DFT results

Crystal & Space group & Method & Result \\
\hline
NpSrK2Se4 & P2/m & r²SCAN+rVV10 & Se 4p-band center vs. VBM (occupied states) -1.33 eV \\
ordered GeSe0.75S0.25 & Pmn2_1 & DFT-r2SCAN & S 3p-band center vs. VBM (occupied states) -3.64 eV \\
ScAgRbCl6 & C2 & r²SCAN+rVV10 & Cl 3p-band center vs. VBM (occupied states) -2.07 eV \\
Ba2CaSnSe4 & P2/m & r²SCAN+rVV10 & Se 4p-band center vs. VBM (occupied states) -1.96 eV \\
RuAg2TlCl8 & P2/m & r²SCAN+rVV10 & Ru 4d-band center vs. VBM (occupied states) -2.90 eV; Cl 3p PDOS per atom integrated over occupied states 5.4; Cl 3p-band center vs. VBM (occupied states) -3.67 eV \\
SnBa2S4 & P2_1/m & r²SCAN+rVV10 & S 3p-band center vs. VBM (occupied states) -1.68 eV \\
Ba4Ga2Te2S5 & P4/mbm & r²SCAN+rVV10 & Te 5s-band center vs. VBM (occupied states) -10.17 eV; Te 5p PDOS per atom integrated over occupied states 4.6; Te 5p-band center vs. VBM (occupied states) -1.66 eV; S 3p PDOS per atom integrated over occupied states 5.2; S 3p-band center vs. VBM (occupied states) -1.74 eV \\
PbSrBaBr6 & P-31c & r²SCAN+rVV10 & Br 4p-band center vs. VBM (occupied states) -1.28 eV \\
CdCe2Rb2Se6 & C2/m & r²SCAN+rVV10 & Cd 4d-band center vs. VBM (occupied states) -7.54 eV; Se 4p PDOS per atom integrated over occupied states 4.7; Se 4p-band center vs. VBM (occupied states) -1.21 eV \\
MgTl6I2Br6 & Fm-3m & r²SCAN+rVV10 & Br 4p-band center vs. VBM (occupied states) -1.95 eV \\
SnCuGdSe2S & Cmcm & DFT-r2SCAN & Sn 5s-band center vs. VBM (occupied states) -5.94 eV; Sn 5p PDOS per atom integrated over occupied states 1.5; Se 4p PDOS per atom integrated over occupied states 4.6; Se 4p-band center vs. VBM (occupied states) -2.74 eV; S 3p PDOS per atom integrated over occupied states 4.8; S 3p-band center vs. VBM (occupied states) -3.31 eV \\
InBiRb2Te4 & I-42m & r²SCAN+rVV10 & In 5s-band center vs. VBM (occupied states) -5.97 eV; In 5p PDOS per atom integrated over occupied states 1.8; Te 5s PDOS per atom integrated over occupied states 1.8; Te 5s-band center vs. VBM (occupied states) -10.62 eV; Te 5p PDOS per atom integrated over occupied states 4.6; Te 5p-band center vs. VBM (occupied states) -2.07 eV \\
KTl5Br6 & C2/m & r²SCAN+rVV10 & Br 4p-band center vs. VBM (occupied states) -1.86 eV \\
Nd2TeS2 & P-3m1 & r²SCAN+rVV10 & S 3p-band center vs. VBM (occupied states) -2.40 eV \\
Ba5Sn2P6 & Pbam & r²SCAN+rVV10 & P 3p-band center vs. VBM (occupied states) -1.61 eV \\
Y2Ag2Se3S & Cm & DFT-r2SCAN & S 3p-band center vs. VBM (occupied states) -3.15 eV \\
InAgGeTe4 & I-4 & r²SCAN+rVV10 & Ge 4s-band center vs. VBM (occupied states) -9.33 eV; Ge 4p PDOS per atom integrated over occupied states 2.5; Te 5s PDOS per atom integrated over occupied states 1.8; Te 5s-band center vs. VBM (occupied states) -10.99 eV; Te 5p PDOS per atom integrated over occupied states 4.3; Te 5p-band center vs. VBM (occupied states) -2.48 eV \\
In2HgI8 & C2/m & r²SCAN+rVV10 & I 5p-band center vs. VBM (occupied states) -1.45 eV \\
ordered GaSb0.75As0.25 & P-43m & r²SCAN+rVV10 & Sb 5p-band center vs. VBM (occupied states) -3.00 eV; As 4s PDOS per atom integrated over occupied states 1.5; As 4s-band center vs. VBM (occupied states) -11.41 eV; As 4p PDOS per atom integrated over occupied states 3.6; As 4p-band center vs. VBM (occupied states) -3.45 eV \\
AgInSnBr6 & P42nm & r²SCAN+rVV10 & Sn 5s-band center vs. VBM (occupied states) -5.07 eV; Sn 5p PDOS per atom integrated over occupied states 1.4; Br 4p PDOS per atom integrated over occupied states 5.4; Br 4p-band center vs. VBM (occupied states) -2.47 eV \\
ThMgK2Te4 & P2/m & r²SCAN+rVV10 & Te 5s-band center vs. VBM (occupied states) -9.88 eV; Te 5p PDOS per atom integrated over occupied states 4.9; Te 5p-band center vs. VBM (occupied states) -1.46 eV \\
SnSrCs2Cl6 & Fm-3m & r²SCAN+rVV10 & Cl 3p-band center vs. VBM (occupied states) -2.60 eV \\
BiBaLiS3 & Pnma & DFT-r2SCAN & S 3p-band center vs. VBM (occupied states) -2.00 eV \\
UCdKTe3 & P2_1/m & r²SCAN+rVV10 & U 5f-band center vs. VBM (occupied states) -0.30 eV; Te 5s PDOS per atom integrated over occupied states 1.8; Te 5s-band center vs. VBM (occupied states) -11.56 eV; Te 5p PDOS per atom integrated over occupied states 4.7; Te 5p-band center vs. VBM (occupied states) -2.96 eV \\